First-principles data

| Compound | Space group | Functional | Result |
|---|---|---|---|
| Y6AlSi2 | Immm | r2SCAN meta-GGA | volume 26.1 Å³/atom |
| GdSeF | P4/nmm | r2SCAN meta-GGA | density 7.71 g/cm³; energy above competing phases -5 meV/atom; cohesive energy 5.63 eV/atom |